MoIr5 (space group #65) (at 16 GPa) was studied in AM05, where its N(E) within ~0.2 eV of E_F equals 0.702 states/eV per atom.